{"compound": "In₂TiO₅", "space_group": "Pnma", "system": "In self-interstitial (Inᵢ)", "method": "r2SCAN with HSE06 band edges", "remark": "further charges may be stable", "(+3/+1) thermodynamic transition level below the conduction band edge [eV]": 0.17}